Simulation summary

Formula & Space group & Functional & Density of states within about 0.4 eV of the Fermi level [states/eV per atom] \\
\hline
Zr4InBi & Cmmm & r2SCAN meta-GGA & 0.760 \\